Formula  Case  Theory  Remark  Thermochemical threshold energy at 0 K [eV]
polar dissociation of an isolated Se(OH)2 molecule to Se(OH)⁺ and OH⁻ by electron impact  -  B2GP-PLYP-D3(BJ)//ωB97X-D3(BJ)  not checked against measurements  10.15
gas-phase dissociative ionization e⁻ + Si2Me6 → SiMe2(SiMe3)⁺ + CH3 + 2 e⁻  -  ωB97M-V//ωB97X-D3(BJ)  not checked against measurements  9.74
dissociative attachment process e + SiFBrI2 → Br⁻ + SiFI2 in the gas phase  -  CCSD(T)//ωB97X-D3(BJ)  not checked against measurements  0.52
dissociative electron ionisation of an isolated SnH2Br molecule giving neutral SnHBr, H⁺ and 2 outgoing electrons  -  r²SCAN-D4//ωB97X-D3(BJ)  not checked against measurements  15.30
gas-phase dissociative electron attachment e⁻ + SeCl(OEt) → Se(OEt)⁻ + Cl  -  B2GP-PLYP-D3(BJ)//ωB97X-D3(BJ)  not checked against measurements  0.80
the gas-phase dissociative electron attachment e⁻ + SeMe(vinyl) → Se(vinyl) + CH3⁻  -  r²SCAN-D4//ωB97X-D3(BJ)  not checked against measurements  2.52
dissociative (e,2e) ionization of gas-phase TaF5(NH3) to NH3⁺ and neutral TaF5  -  PBE0-D3(BJ)//ωB97X-D3(BJ)  not checked against measurements  11.29
Ga(OH)2⁻ formation by electron attachment to gas-phase GaF(OH)2 with loss of a neutral fluorine atom  -  ωB97M-V//ωB97X-D3(BJ)  not checked against measurements  3.21
the gas-phase dissociative ionization e⁻ + Ru(CO)4(PF3) → Ru(CO)3(PF3)⁺ + CO + 2 e⁻  -  ωB97M-V//ωB97X-D3(BJ)  not checked against measurements; far from the other functionals  8.65
F⁻ formation from gaseous C2H3F by electron-induced ion-pair dissociation, leaving C2H3⁺  parent molecule: fluoroethylene  ωB97M-V//ωB97X-D3(BJ)  not checked against measurements  10.47
dissociative electron ionisation of an isolated AuBr3 molecule giving neutral AuBr2, Br⁺ and 2 outgoing electrons  -  B2GP-PLYP-D3(BJ)//ωB97X-D3(BJ)  not checked against measurements; includes a large, rough spin-orbit shift  12.63
the gas-phase dissociative electron attachment e⁻ + Sb(CF3) → Sb⁻ + CF3  -  CCSD(T)//ωB97X-D3(BJ)  not checked against measurements  0.99
dissociative electron ionisation of an isolated AsF2 molecule giving neutral AsF, F⁺ and 2 outgoing electrons  -  ωB97M-V//ωB97X-D3(BJ)  not checked against measurements  22.01
gas-phase dissociative electron attachment e⁻ + Zr(CH2Ph)Cl3 → Zr(CH2Ph)Cl2⁻ (rearranged) + Cl  -  ωB97M-V//ωB97X-D3(BJ)  not checked against measurements  2.95
gas-phase dissociative ionization e⁻ + CH2(SiMe3)2 → (CH3)2SiCH2Si(CH3)3 + CH3⁺ + 2 e⁻  parent molecule: bis(trimethylsilyl)methane  PBE0-D3(BJ)//ωB97X-D3(BJ)  not checked against measurements  13.75
H⁻ formation from gaseous CH2Br2 by electron-induced ion-pair dissociation, leaving CHBr2⁺  -  r²SCAN-D4//ωB97X-D3(BJ)  not checked against measurements  11.33